Simulation summary

CuC2N3 (space group Cmcm, no. 63); HSE06+D3(BJ) (remark: doubtful: it includes the strain energy of another functional's geometry); formation enthalpy: 0.38 eV atom⁻¹
Al5PAs2Sb2 (space group I-4m2); GGA-PBEsol; formation enthalpy: -0.29 eV atom⁻¹